Al3NPAs (space group P3m1), (0001) in-plane biaxial strain of +2% by r2SCAN -> softest optical mode frequency at q = 0 (negative if unstable) 88.01 1/cm